According to harmonic transition-state theory on rev-vdW-DF2, the reaction RuCp2* + O* → Ru(cyclo[CCHCHCHCH])(Cp)* + OH* on Ru(0001) precovered with 5.0 O per nm² (1.59 nm² surface supercell) (remark: this method missed its lab check on clean surfaces' barriers; only an estimate, as no saddle converged; may be too fast, as any rise to the separated fragments isn't counted) has a log10(kf/s⁻¹) at 200 °C, per site at unit coverages of 4.9, a log10(kf/s⁻¹) at 300 °C, per site at unit coverages of 6.2 and a log10(kf/s⁻¹) at 400 °C, per site at unit coverages of 7.2. According to harmonic transition-state theory on rev-vdW-DF2, the reaction SiHCl2* → SiCl2* + H* on Rh(211) (remark: this method missed its lab check on barriers; the saddle is mainly another motion than the bond's breaking) has a log10 kf(200 °C) in s⁻¹ of 9.8, a log10 kf(300 °C) in s⁻¹ of 10.3, a log10 kf(400 °C) in s⁻¹ of 10.6 and a log10 of the site-normalized backward rate constant in s⁻¹ at unit coverages, 300 °C of 1.5. According to harmonic transition-state theory on rev-vdW-DF2, the elementary step *MoCl4 + *AlH2 → *AlH2Cl + *MoCl3 on the Mo(110) surface (remark: this method missed its lab check on barriers; only an estimate, as no saddle converged) has a log10(kf/s⁻¹) at 200 °C, per site at unit coverages of 4.6, a log10(kf/s⁻¹) at 300 °C, per site at unit coverages of 5.8, a log10(kf/s⁻¹) at 400 °C, per site at unit coverages of 6.7 and a log10 of the site-normalized backward rate constant in s⁻¹ at unit coverages, 300 °C of 9.9. According to harmonic transition-state theory on rev-vdW-DF2, loss of one Cl atom from adsorbed Al(C2H5)2Cl to the surface, forming Al(C2H5)2* and Cl*, on Al-terminated Al3Ti(110) (remark: this method missed its lab check on barriers; only an estimate, as no saddle converged) has a log10 kf(200 °C) in s⁻¹ of 12.4, a log10 kf(300 °C) in s⁻¹ of 12.4, a log10 kf(400 °C) in s⁻¹ of 12.4, a log10 of the site-normalized backward rate constant in s⁻¹ at unit coverages, 300 °C of 12.2 and a log10 of the reactive sticking probability at 300 °C of 0.0.